zinc-blende CSi, Be on the Si site, charge state -2, free-carrier scattering neglected; PBEsol (partly with r2SCAN force constants) + T-matrix and Boltzmann transport (remark: the same calculation in r2SCAN missed its lab check on dopants that give free carriers; the defect's scattering is probably a little low; the change in the bonds probably reaches beyond the atoms calculated); lattice thermal conductivity at 300 K (1e17 defects/cm³): 483 W/(m K); lattice thermal conductivity at 300 K (1e18 defects/cm³): 481 W/(m K); lattice thermal conductivity at 300 K (1e19 defects/cm³): 465 W/(m K); lattice thermal conductivity at 300 K (1e20 defects/cm³): 370 W/(m K); lattice thermal conductivity at 300 K (1e21 defects/cm³): 196 W/(m K)